DFT results

Calculations on MgTlCsBr₄ [#11] with HSE06 yield a calculated band gap of 4.46 eV. Calculations on Bi₂SnAu₄Sb [#139] with r2SCAN+rVV10 yield a calculated band gap of 0.00 eV.